Q: What does GGA-PBE give for Ga5PAs4 (space group R3m) (-0.5% biaxial strain in the (0001) plane)?
A: The E_strained − E_unstrained is 0.655 meV/atom and the average of the two in-plane principal stresses (tension taken as positive) is -0.771 GPa.

Task: estimate the DFT-LDA result for Hg3SiTe (space group Pmmm).
Answer: E_form 0.12 eV/atom